1. Fe2P5O15 [Pc]: r²SCAN+U per-atom electron population of the occupied Fe(3d) states 5.8, mean energy of the filled iron 3d states measured from the valence band edge -5.52 eV, per-atom electron population of the occupied P(3p) states 1.0, mean energy of the filled phosphorus 3p states measured from the valence band edge -7.45 eV, per-atom electron population of the occupied O(2p) states 4.8, mean energy of the filled oxygen 2p states measured from the valence band edge -5.11 eV